Simulation summary

r²SCAN+D4 predicts that Cs2SeI4 (I4/mmm) (+3% biaxial strain in the (001) plane) (remark: without LO-TO splitting) has an ω_max(Γ) of 135 1/cm.
DFT (LDA) gives AgHfZn4 (P6/mmm) a DOS within ~0.2 eV of EF of 0.382 states/eV per atom.
DFT-HSE06 gives Sn2CdMgP2As2 (#1) (+3% [100] uniaxial strain) a computed min. direct gap of 1.114 eV, an energy relative to the unstrained structure of 3.935 meV atom⁻¹ and a uniaxial stress (tension positive) of 1.638 GPa.
DFT-PBEsol predicts that LiHF (#12) has a static dielectric constant κ of 5.